amorphous Ga-Zn oxide (Ga:Zn = 1:1), O atom (bonded to 3 Ga; 3.11 Å from the defect) at interstitial H (charge -1; as a hydroxyl; nearest metals Ga at 2.5 Å, Zn at 2.6 Å, Zn at 2.7 Å, Ga at 2.7 Å and Ga at 3.6 Å) by r2SCAN (remark: such values missed their lab check; a learned potential made the glass; metals trap two of the electrons; includes a lasting rearrangement of the glass) -> C_Q (e²qQ/h) of ¹⁷O 5.00 MHz, η (EFG) 0.73
amorphous In-Zn oxide (In:Zn = 5:1), O atom (bonded to 2 In and 1 Zn; 2.90 Å from the defect) at interstitial H (charge -1; as a hydroxyl; nearest metals Zn at 2.5 Å, Zn at 2.6 Å, In at 2.7 Å, In at 2.7 Å and In at 2.8 Å) by LAK on r2SCAN geometries (remark: such values missed their lab check; a learned potential made the glass; it may ionize in a larger cell; metals trap two of the electrons, and in HSE06 such forms are almost never as stable as charge +1) -> C_Q (e²qQ/h) of ¹⁷O 4.13 MHz
amorphous In-Ga-Zn oxide (In:Ga:Zn = 1:2:1), O atom (bonded to 1 In, 1 Ga and 1 Zn; 3.05 Å from the defect) at an O vacancy (charge +2; the missing O was bonded to 1 In and 2 Ga; nearest metals Ga at 2.0 Å, In at 2.4 Å, Ga at 3.0 Å, Ga at 3.1 Å and Ga at 3.2 Å) by HSE06 on r2SCAN geometries (remark: such values missed their lab check; a learned potential made the glass) -> C_Q (e²qQ/h) of ¹⁷O 5.57 MHz
amorphous mixed oxide of indium, gallium and zinc in the atomic proportions 3:2:1, O atom (bonded to 2 Ga and 1 Zn; to 1 In, 2 Ga and 1 Zn without the defect; 1.81 Å from the defect) at interstitial H (charge -1; as a hydroxyl; nearest metals Ga at 2.5 Å, Ga at 2.6 Å, Ga at 2.6 Å, In at 2.8 Å and In at 2.8 Å) by LAK on r2SCAN geometries (remark: such values missed their lab check; a learned potential made the glass; it may ionize in a larger cell; metals trap two of the electrons, and in HSE06 such forms are almost never as stable as charge +1; includes a lasting rearrangement of the glass; the sign means little, as η is near 1) -> C_Q (e²qQ/h) of ¹⁷O -3.32 MHz
amorphous mixed oxide of indium, gallium and zinc in the atomic proportions 1:1:2, O atom (bonded to 2 Ga and 1 Zn; 3.30 Å from the defect) at interstitial H (charge -1; as a hydroxyl; nearest metals Ga at 2.3 Å, Zn at 2.5 Å, Ga at 2.5 Å, Ga at 2.8 Å and Zn at 3.0 Å) by LAK on r2SCAN geometries (remark: such values missed their lab check; a learned potential made the glass; metals trap two of the electrons, and in HSE06 such forms are almost never as stable as charge +1; includes a lasting rearrangement of the glass) -> C_Q (e²qQ/h) of ¹⁷O 4.76 MHz
amorphous mixed oxide of indium, gallium and zinc in the atomic proportions 5:1:3, O atom (bonded to 2 In and 2 Zn; 3.07 Å from the defect) at an O vacancy with one H 3.7 Å away (charge +1; as H on metal; the missing O was bonded to 3 In and 1 Zn; the metals nearest to the vacant site are Zn at 1.6 Å, In at 2.1 Å, In at 2.6 Å, Zn at 3.0 Å and In at 3.0 Å) by HSE06 on r2SCAN geometries (remark: such values missed their lab check; a learned potential made the glass) -> C_Q (e²qQ/h) of ¹⁷O -2.66 MHz
amorphous mixed oxide of indium, gallium and zinc in the atomic proportions 1:4:1, O atom (bonded to 1 In, 2 Ga and 1 Zn at 1.92 to 2.28 Å), pristine structure from quench run 7 by r2SCAN (remark: such values missed their lab check; a learned potential made the glass; the sign means little, as η is near 1) -> C_Q (e²qQ/h) of ¹⁷O -2.25 MHz, η (EFG) 0.98
amorphous GaZnO_x (Ga/Zn = 1/2), O atom (bonded to 2 Ga and 1 Zn; 3.40 Å from the defect) at interstitial H (charge -1; as a hydroxyl; nearest metals Ga at 2.3 Å, Zn at 2.4 Å, Zn at 2.6 Å, Zn at 2.7 Å and Zn at 3.0 Å) by LAK on r2SCAN geometries (remark: such values missed their lab check; a learned potential made the glass; metals trap two of the electrons, and in HSE06 such forms are almost never as stable as charge +1; includes a lasting rearrangement of the glass) -> C_Q (e²qQ/h) of ¹⁷O -3.88 MHz
amorphous In-Zn oxide (In:Zn = 1:3), O atom (bonded to 4 Zn; 3.54 Å from the defect) at an O vacancy with one H 2.5 Å away (charge -1; as H on metal; the missing O was bonded to 1 In and 3 Zn; the metals nearest to the vacant site are Zn at 1.5 Å, Zn at 1.7 Å, In at 2.1 Å, Zn at 2.1 Å and Zn at 3.1 Å) by r2SCAN (remark: such values missed their lab check; a learned potential made the glass; it may ionize in a larger cell; metals trap two of the electrons, and in HSE06 such forms are almost never as stable as charge +1) -> C_Q (e²qQ/h) of ¹⁷O 1.83 MHz, η (EFG) 0.48
amorphous GaZnO_x (Ga/Zn = 2/1), O atom (bonded to 2 Ga and 1 Zn; to 2 Ga without the defect; 2.66 Å from the defect) at interstitial H (charge -1; as H on metal; nearest metals Zn at 1.6 Å, Ga at 1.8 Å, Ga at 2.9 Å, Zn at 3.1 Å and Zn at 3.2 Å) by HSE06 on r2SCAN geometries (remark: such values missed their lab check; a learned potential made the glass; usually not the lowest form at this charge) -> C_Q (e²qQ/h) of ¹⁷O -5.12 MHz
amorphous InZnO_x (In/Zn = 1/2), O atom (bonded to 2 In and 2 Zn; 3.58 Å from the defect) at interstitial H (charge -1; as H on metal; nearest metals Zn at 1.6 Å, In at 1.8 Å, Zn at 2.4 Å, Zn at 2.9 Å and Zn at 3.1 Å) by HSE06 on r2SCAN geometries (remark: such values missed their lab check; a learned potential made the glass; usually not the lowest form at this charge) -> C_Q (e²qQ/h) of ¹⁷O -3.53 MHz
amorphous mixed oxide of indium, gallium and zinc in the atomic proportions 4:1:1, O atom (bonded to 1 In, 1 Ga and 1 Zn; 3.51 Å from the defect) at an O vacancy (charge +2; the missing O was bonded to 2 In and 1 Ga; nearest metals In at 2.5 Å, Ga at 2.6 Å, In at 2.6 Å, In at 3.2 Å and In at 3.5 Å) by LAK on r2SCAN geometries (remark: such values missed their lab check; a learned potential made the glass) -> C_Q (e²qQ/h) of ¹⁷O 4.32 MHz